Calculated properties

| Crystal | Case | Theory | Remark | Transition-state energy referenced to the vapour-phase reactant [eV] |
|---|---|---|---|---|
| surface dissociation step AlHI2* + * → AlHI* + I* on Al/Ir-terminated IrAl(110) | - | RPBE//rev-vdW-DF2 | the barrier may be too low, as DFT didn't follow the whole path | -1.85 |
| reaction Cu(acac)2* → Cu(acac)* + acac* on Al-terminated θ-CuAl2(001) precovered with 1.1 acac per nm² | 1.83 nm² cell, acac: acetylacetonate | optB88-vdW//rev-vdW-DF2 | the same calculation in rev-vdW-DF2 missed its lab check on clean surfaces' barriers; the barrier may be far too high, as the path may not begin at the reactant's lowest pose; the surface itself rearranges | -3.96 |
| I atom transfer from adsorbed SiH3I to the Si-terminated CoSi2(111) surface, leaving SiH3* | - | RPBE//rev-vdW-DF2 | - | 0.90 |
| reaction Co(acac)3* → Co(CH3C(O)CHC(CH2)O)(acac)2* + H* on Al/Co-terminated CoAl(110) | acac: acetylacetonate | RPBE//rev-vdW-DF2 | - | 1.74 |
| elementary step *SiI3N(C(CH3)(NCH(CH3)2))(CH(CH3)2) → *iPr-amd + *SiI3 on NiSi(111) (Ni/Si-terminated) | iPr-amd: N,N'-diisopropylacetamidinate | r2SCAN+rVV10//rev-vdW-DF2 | the same calculation in rev-vdW-DF2 missed its lab check; only an estimate, as no saddle converged | -0.79 |
| O2 dissociation (O2* → 2 O*) on Ru(0001) with 1.3 preadsorbed Cp ligands per nm² | 1.59 nm² cell | RPBE//rev-vdW-DF2 | any barrier to entering the layer is left out | -1.55 |
| Si3H8* dissociation to SiH3SiHSiH3* + H* over the Ru/Si-terminated CsCl-type RuSi(110) slab | - | rev-vdW-DF2 | this method missed its lab check; the surface itself rearranges; it probably has a faster way to split | -3.20 |
| decomposition of surface-bound BH2Br to surface-bound BHBr and hydrogen adatom on Mo(111) | - | optB88-vdW//rev-vdW-DF2 | the same calculation in rev-vdW-DF2 missed its lab check; only an estimate, as no saddle converged; a reactant or product has no intact minimum | -2.30 |
| reaction Ir(EtCp)(cod)* → Ir(cyclo[C(CHCH3)CHCHCHCH])(cod)* + H* on Ir(111) precovered with 5.6 NH per nm² | 1.61 nm² cell, cod: 1,5-cyclooctadiene | RPBE//rev-vdW-DF2 | the layer has a lower arrangement that the search missed; the layer rearranges into a lower form than its reference; the search may have missed a lower arrangement of the layer | 2.03 |
| the reaction CH3CH2CH2CH3* → CH3CH2CH2CH2* + H* on Si-terminated Mo3Si(110) | - | RPBE//rev-vdW-DF2 | the barrier may be too low, as DFT didn't follow the whole path | 1.59 |
| Rh(CH2CHCH2)3* dissociation to Rh(CH2CHCH2)2(CH2CHCH)* + H* on O/Rh(111) with 5.1 O atoms/nm² | 1.57 nm² cell | optB88-vdW//rev-vdW-DF2 | the same calculation in rev-vdW-DF2 missed its lab check on clean surfaces' barriers; any barrier to entering the layer is left out | -0.53 |
| the reaction Si3H8* → SiH3SiH2* + SiH3* on Si-terminated TiSi(210) (axes b < c < a) | - | optB88-vdW//rev-vdW-DF2 | the same calculation in rev-vdW-DF2 missed its lab check; it probably has a faster way to split | -1.87 |
| the reaction W(CH3)6* → W(CH2)(CH3)5* + H* on Si-terminated tetragonal WSi2(112) | - | RPBE//rev-vdW-DF2 | only an estimate, as no saddle converged | 1.49 |
| SiBr2I2(ads) → SiBr2I(ads) + I(ads) on Si-terminated tetragonal MoSi2(112) | - | RPBE//rev-vdW-DF2 | - | -0.36 |
| F atom transfer from adsorbed PF3 to the Al-terminated RuAl(100) surface, leaving PF2* | - | optB88-vdW//rev-vdW-DF2 | the same calculation in rev-vdW-DF2 missed its lab check; the saddle has no imaginary mode on a rigid slab; the top lies below the separated reactants or products | -1.94 |
| dissociation of adsorbed Si2H6 into 2 adsorbed SiH3 on the Si-terminated Mo5Si3(110) surface | - | rev-vdW-DF2 | this method missed its lab check; it probably has a faster way to split; a reactant or product has no intact minimum | -1.05 |
| H atom transfer from adsorbed SiH3CH3 to the Si-terminated NiSi2(111) surface, leaving SiH2CH3* | - | RPBE//rev-vdW-DF2 | - | 1.02 |
| cyclo[CH2CH2CH2CH2CH2]* -> cyclo[CH2CH2CH2CH2CH]* + H* on Al-terminated Al3Ti(110) | - | RPBE//rev-vdW-DF2 | - | 1.91 |
| SiH3OC(CH3)(CHC(CH3)(O))(ads) → SiH2OC(CH3)(CHC(CH3)(O))(ads) + H(ads) on Pt(111) | - | RPBE//rev-vdW-DF2 | it probably has a faster way to split; the saddle is mainly another motion than the bond's breaking | 0.75 |
| the reaction SiH3OC(CH3)(CHC(CH3)(O))* → acac* + SiH3* on Cu(111) | acac: acetylacetonate | optB88-vdW//rev-vdW-DF2 | the same calculation in rev-vdW-DF2 missed its lab check; it probably has a faster way to split | -0.16 |
| Ta(CH3)3Cl2* → Ta(CH3)2Cl2* + CH3* on Al-terminated Al3Ta(110) | - | optB88-vdW//rev-vdW-DF2 | the same calculation in rev-vdW-DF2 missed its lab check; DFT didn't follow the whole path | -0.28 |
| Co/Si-terminated CoSi(100): SiI3OC(CH3)(CHC(CH3)(O))* -> acac* + SiI3* | acac: acetylacetonate | rev-vdW-DF2 | this method missed its lab check; only an estimate, as no saddle converged; further bonds break past the saddle | -2.16 |
| decomposition of surface-bound Al(CH3)Cl2 to surface-bound Al(CH3)Cl and chlorine adatom on Co(0001) | - | optB88-vdW//rev-vdW-DF2 | the same calculation in rev-vdW-DF2 missed its lab check; an earlier saddle may be higher; a reactant or product has no intact minimum; further bonds break past the saddle | -1.76 |
| dissociation of adsorbed NH3 into adsorbed NH2 and H on Mo/N-terminated β-Mo2N(001) | - | optB88-vdW//rev-vdW-DF2 | the same calculation in rev-vdW-DF2 missed its lab check | -0.14 |
| CH3CH2CH3* → CH3CHCH3* + H* on the Si-terminated C54-TiSi2(111) surface | - | RPBE//rev-vdW-DF2 | - | 1.99 |
| the reaction SiH2F2* → SiHF2* + H* on Si-terminated PtSi(011) (axes b < a < c) | - | RPBE//rev-vdW-DF2 | - | 0.46 |
| the reaction SiH3I* → SiH3* + I* on Si/Ti-terminated Ti5Si3(0001) | - | r2SCAN+rVV10//rev-vdW-DF2 | the same calculation in rev-vdW-DF2 missed its lab check; run without spin, with rev-vdW-DF2's change with spin added; the program warned about an electronic state; it probably has a faster way to split | -2.49 |
| surface reaction SiI2* → SiI* + I* on the Ni-terminated δ-Ni2Si(100) surface (axes b < a < c) | - | RPBE//rev-vdW-DF2 | the saddle has no imaginary mode on a rigid slab; the top lies below the separated reactants or products | -2.41 |
| the reaction Si2Cl6* → 2 SiCl3* on Si-terminated TaSi2(10-12) | - | RPBE//rev-vdW-DF2 | a lower path, on which other bonds change too, may exist; DFT didn't follow the whole path | 1.67 |